[r2SCAN] MgIn3Ga3 in R-3: electrons per atom (filled shells, Ga 4p) = 1.9, band centre from the Fermi level (filled shells, Ga 4p) = -3.78 eV
[r2SCAN] Co₁₃Ni₃ in Amm2: electrons per atom (filled shells, Co 3d) = 7.8, band centre from the Fermi level (filled shells, Co 3d) = -2.80 eV, electrons per atom (filled shells, Ni 3d) = 8.8, band centre from the Fermi level (filled shells, Ni 3d) = -2.50 eV